Compound & System & Functional & Remark & Result \\
\hline
interstitial O near the interface of HfO$_{2}$/SiO$_{2}$ on Si(110) & 0.9 Å into the amorphous SiO2 from interface 3, the second interface of SiO2 with HfO2, bonded to 1 Hf + 1 O + 1 Si at charge 0, bonded to 1 Hf + 1 Si at charge -2 & TASK & one site in one model; one charge is only metastable; includes a wider rearrangement of the stack; not converged with the cell's size; the same calculation in HSE06 missed its lab check & defect level (0/-2) above E$_{V}$ of silicon -0.77 eV \\
silicon vacancy close to the Si(111)/Si$_{3}$N$_{4}$ interface & 4.6 Å into the Si from interface 1, at a site bonded to 4 Si & HISS & one site in one model; one charge is only metastable; a nearby site is lower; a lower state of another sort isn't counted; the same calculation in HSE06 missed its lab check & defect level (+2/+1) above E$_{V}$ of silicon -0.23 eV \\
an O vacancy with added F near the interface of SiO2 on Si(001) (model 3) & 1.8 Å into the amorphous SiO2 from interface 1 & r2SCAN & one site in one model; its depth differs with its charge; the same calculation in HSE06 missed its lab check & defect level (+1/0) above E$_{V}$ of silicon 0.47 eV \\
P_Si point defect near the Si$_{4}$O$_{5}$N$_{2}$/Si(001) interface & 1.6 Å into the amorphous Si4O5N2 from interface 2, at a site bonded to 1 N + 3 O & HISS & one site in one model; one charge is only metastable; includes a wider rearrangement of the stack; the same calculation in HSE06 missed its lab check & defect level (+1/0) above E$_{V}$ of silicon 1.81 eV; defect level (+1/-1) above E$_{V}$ of silicon 1.78 eV; defect level (0/-1) above E$_{V}$ of silicon 1.74 eV \\
interstitial H near the interface of Hf0.5Zr0.5O2/SiO2 on Si(001) & 1.3 Å into the amorphous SiO2 from interface 1, the upper (001) face of Si against SiO2, bonded to 1 Si at charge +1, bonded to 1 Si at charge -1 & HSE06 & one site in one model; its rebonding leaves an atom further out short of a bond; not converged with the cell's size; its depth differs with its charge; this method missed its lab check & defect level (0/-1) above E$_{V}$ of silicon 0.58 eV; thermodynamic transition level (0/-1), energy below the conduction band minimum of Si 0.55 eV; E$_{t}$ − E$_{v}$ (0/-1), a-SiO$_{2}$ 4.45 eV; E$_{C}$ − E$_{t}$ (0/-1, a-SiO$_{2}$) 3.03 eV; E$_{t}$ − E$_{v}$ (0/-1), a-Hf$_{0.5}$Zr$_{0.5}$O$_{2}$ 3.68 eV; E$_{C}$ − E$_{t}$ (0/-1, a-Hf$_{0.5}$Zr$_{0.5}$O$_{2}$) 1.62 eV \\